gas-phase oxidative addition Ir(hfac)(CO)2 + SiH2Cl2 → Ir(SiH2Cl)(hfac)Cl(CO)2, hfac: hexafluoroacetylacetonate / transition-state theory with Eckart tunneling on ωB97M-V//ωB97X-D3(BJ) (remark: this method missed its lab check on rates; may be far slower at low pressure) / log10 of the reaction probability per collision (100 °C, high-pressure limit) -17.9 / log10 of the reaction probability per collision (200 °C, high-pressure limit) -15.4 / log10 of the reaction probability per collision (300 °C, high-pressure limit) -13.7 / log10 of the reaction probability per collision (400 °C, high-pressure limit) -12.5
Zr in P63/mmc, Mg on Zr's site at the prismatic ⟨a⟩ edge dislocation, Burgers vector 1/3⟨11-20⟩, line along [0001], glide plane (1-100), one defect per 10.2 Å of line / DFT-PBEsol (remark: the same calculation in r2SCAN missed its lab check in other metals) / binding energy to the dislocation (positive if they attract) 0.04 eV
In-Zn-O in the amorphous phase (In:Zn at. ratio 1:2), Zn atom (bonded to 4 O; 3.57 Å from the defect) at an O vacancy with two H 4.3 Å away (charge 0; as two H on metals; the missing O was bonded to 4 In; the metals nearest to the vacant site are In at 2.2 Å, In at 2.7 Å, In at 2.7 Å, In at 2.9 Å and Zn at 3.0 Å) / DFT-r2SCAN (remark: not checked against measurements; a learned potential made the glass; includes a lasting rearrangement of the glass; with the core hole its sign may differ) / initial-state Zn 1s binding-energy shift (relative to its element's mean in the defect-free film) 0.19 eV / initial-state Zn 1s binding-energy shift (relative to the same atom without the defect) -0.08 eV
amorphous In-Ga-Zn-O (In:Ga:Zn = 2:1:3), O atom (bonded to 1 In, 1 Ga and 2 Zn; 3.80 Å from the defect) at interstitial H (charge +1; as a hydroxyl; nearest metals Zn at 2.3 Å, Ga at 2.5 Å, Ga at 2.6 Å, In at 2.6 Å and In at 2.9 Å) / DFT-r2SCAN (remark: not checked against measurements; a learned potential made the glass; without the cell's charged background, about 0.2 eV higher per unit of positive charge; with the core hole its sign may differ) / initial-state O 1s binding-energy shift (relative to its element's mean in the defect-free film) -0.05 eV / initial-state O 1s binding-energy shift (relative to the same atom without the defect) 0.07 eV
pre-reactive complex for the oxidative addition reaction RuCl2(CO)2 + CH3CH2I → Ru(C2H5)Cl2I(CO)2 in the gas phase, spin-zero state / r2SCAN-D4//ωB97X-D3(BJ) (remark: not checked against measurements) / enthalpy at 298 K relative to the separated reactants -84.4 kJ/mol
fluorinated anatase TiO2(001), with 4.7 terminal F per nm², recoil ejection of O from the surface, kick along the outward normal to the O atom, which has 3 O-Ti bonds to the surface and lies 1.90 Å below the highest atom, 1.28 nm² cell at 0 K, one trajectory after a recoil of 13.44 eV / r2SCAN molecular dynamics / rise of the O (at 48.29 fs) 3.53 Å / rise of the O (at 65.35 fs) 4.06 Å
gas-phase ligand exchange between MoO2F2 and SiH(CH3)3 to form MoH(O)2F and SiF(CH3)3 / ωB97X-D3(BJ) / Mo-F distance (reacting bond in the first reactant) 1.84 Å / Mo-F Mayer bond order (reacting bond in the first reactant) 0.82 / Hirshfeld charge on the Mo in the first reactant 1.10 e / Si-H distance (reacting bond in the second reactant) 1.49 Å / Si-H Mayer bond order (reacting bond in the second reactant) 0.94 / Hirshfeld charge on the Si in the second reactant 0.36 e
bare InP(110), C atom (bonded to H and 2 C) of intact adsorbed hexafluoroacetylacetone (enol), coverage 0.68 per nm² / r2SCAN on r2SCAN+rVV10 geometries / Bader charge of C (ground state) 0.13 e / Bader charge of C (with the core hole, counting its charge) -1.20 e / adsorbate's gain of Bader electrons with the core hole (which overstates the charge transfer) 0.34
bare β-Ga2O3(010), surface Ga atom (bonded to 3 O, and to Zn of the adsorbate; 0.1 Å below the adsorbate-free surface's top heavy atom) beside reacted ZnEt2 (split into C2H5Zn (on Ga and O) and C2H5 (on Ga)), coverage 0.73 per nm² / HSE06 ΔSCF on r2SCAN+rVV10 geometries (remark: its lab check passed, but had no case like this; the surface is metastable, as it has a lower form; its calibration, in a metal, may not carry over; other products may be lower) / core-level Ga 2p3/2 binding energy (from the vacuum level of the adsorbate-free surface, calibrated to one measured line) 1123.37 eV
hydroxylated monoclinic HfO2(-111), with 2.3 terminal OH and 2.3 bridging OH per nm², band of the umbrella of CH3 bonded to In (2 modes per cell) at the reacting site after the step O-H* + InMe3 → O-InMe2* + CH4, 1.3 nm² cell / rev-vdW-DF2 (remark: such values missed their lab check in r2SCAN+rVV10; the product may have lower forms) / harmonic wavenumber (intensity-weighted mean) 1153 cm-1
iridium at the coincidence-lattice interface between the (001) faces of Mo and TiN, substituting on the most open Mo site, one solute atom per 0.79 nm², matched at 8:9 surface cells, rotated by 45°, TiN strained by -0.7% and -0.7% / DFT-r2SCAN (remark: not checked against measurements; an idealized interface, with no sites tried inside the TiN) / segregation energy from a substitutional site in bulk Mo (negative if bound) 0.16 eV
monoclinic zirconium oxide in P21/c, Mn(Zr), charge -2, spin 5/2, about C1 symmetry, nucleus: O with 2 Zr at 1.98 to 2.01 Å and 1 Mn at 2.24 Å, 2.24 Å from the atom with the most spin / r2SCAN on HSE06 geometries (remark: in a test radical the isotropic part was over 25% off the all-electron value) / isotropic ¹⁷O hyperfine coupling a -7.74 MHz / axial ¹⁷O hyperfine coupling b (A∥ = a + 2b) -1.37 MHz